Q: What does DFT (PBE) give for Zn replacing Tl in rhombohedral TlBiTe2 [R-3m, No. 166] (1 in 7)?
A: The cell parameter a is 4.569 Å, the cell parameter along the c axis is 23.61 Å, the ⟨d⟩ from the doped site to its 6 NNs is 3.262 Å and the change in cell volume per atom is -2.916 %.

Task: estimate the optB88-vdW result for SnGeSe4 [P2/m].
Answer: D(E) averaged from about 0.4 eV below to about 0.4 eV above EF 0.285 states/eV per atom

Q: What does r2SCAN meta-GGA give for monoclinic LaYO3 [C2/m, No. 12]?
A: The mean interatomic distance between lanthanum and its 7 nearest neighbouring atoms is 2.487 Å.

Q: What does DFT (PBEsol) give for the (110) orthorhombic TiNbGe4 surface [F222, No. 22] (8.6 Å film)?
A: The D(E) averaged from about 0.2 eV below to about 0.2 eV above EF is 0.688 states/eV per atom.